DFT results

According to r2SCAN+rVV10, fluorite-type CoSi2 [Fm-3m] has a percentage deviation of the relaxed volume from the rev-vdW-DF2 result of -2.3 %.
At the optB88-vdW level, Ta [Im-3m] shows a percentage deviation of the relaxed volume from the rev-vdW-DF2 result of 1.0 %.
According to r2SCAN+rVV10, Ru has a percentage deviation of the relaxed volume from the rev-vdW-DF2 result of -1.6 %.